{"formula": "Mo2Se3Te", "sg": "P3m1", "case": "biaxial ε∥ = -3%, (0001) plane", "xc": "DFT-LDA", "volume [Å³/atom]": 20.0}